Calculated properties

formula	case	functional	remark	result
Mo(CO)6 + O3 + H2 thermal ALD of Mo on an Mo(111) substrate, reactants dosed in the order listed	doses: 10 Pa for 2 s then 100 Pa for 10 s then 100 Pa for 10 s, with 5 s purges	a mean-field microkinetic model on rev-vdW-DF2 (worse than guessing on published processes)	this model missed its lab check; the model has no sink for the precursor's carbon, so any that stays limits growth; saturation is unsure, as dense layers rebuild the surface; by-products leave only because the model's crowding weakens their binding; self-limited growth, with solid MoO2 favoured	net Mo gain per ALD cycle at a substrate temperature of 100 °C 3.2 atoms/nm²
thermal ALD process for Mo5Si3 with MoI4 as the first precursor and SiH3Cl as the second reactant on Si-terminated Mo5Si3(110)	doses: 10 Pa for 2 s then 100 Pa for 10 s, with 5 s purges	a mean-field microkinetic model on RPBE//rev-vdW-DF2 (worse than guessing on published processes)	this model missed its lab check; growth from the precursor alone may be false; some by-products' volatility is assumed; no growth of Mo5Si3; that may be false, as this functional puts deposition too far uphill	net Mo gain per ALD cycle at a substrate temperature of 100 °C 0.00 atoms/nm²; net Si gain per ALD cycle at a substrate temperature of 100 °C 0.00 atoms/nm²; net Mo gain per ALD cycle at a substrate temperature of 200 °C 0.00 atoms/nm²; net Si gain per ALD cycle at a substrate temperature of 200 °C 0.00 atoms/nm²; net Mo gain per ALD cycle at a substrate temperature of 300 °C 0.013 atoms/nm²; net Si gain per ALD cycle at a substrate temperature of 300 °C 0.026 atoms/nm²